compound, case, method, remark, intensity-weighted band center in the harmonic approximation [cm⁻¹], harmonic wavenumber with deuterium substituted for hydrogen [cm⁻¹]
(101) surface of α-cristobalite SiO2 with 4.9 Q³ silanols/nm², "band of the torsion of OH bonded to Si (mixed with the bend of OH bonded to Si and Ta; torsion of OH bonded to Ta; the lower in wavenumber of 2 such; 2 modes per cell) at the reacting site before the step Ta-O-H* + HfCl4 → Ta-O-HfCl3* + HCl (earlier: TaCl5 binds at O-H and loses Cl as HCl, then H2O replaces the grafted group's Cl with OH, releasing HCl (four times)), A_cell = 1.6 nm²", r²SCAN+rVV10, "such values missed their lab check in r2SCAN+rVV10; less sure, as it couples to atoms that were held", 560, 415